First-principles data

Crystal  Symmetry  Functional  Binding energy of the lowest singlet exciton by the Bethe-Salpeter equation [eV]  Height of the first bright exciton above the lowest singlet [meV]  Total oscillator strength of the first bright exciton [per nm³]  Best-polarised oscillator strength of the first bright exciton [per nm³]  Height of the lowest singlet exciton above the lowest triplet [meV]
RbCuSe  Cmcm  the Bethe-Salpeter equation (on r2SCAN's bands)  0.677  0.000  2.72  8.2  76.9